DFT results

Within r²SCAN+rVV10, Tl3PaSe4 (space group P2/c) is found to have a shear modulus of 7 GPa and a Young's modulus of 21 GPa.
Within DFT-r2SCAN, Na₂HgIn (space group F4̄3m, #216) is found to have a shear modulus of 14 GPa and a Young's modulus of 35 GPa.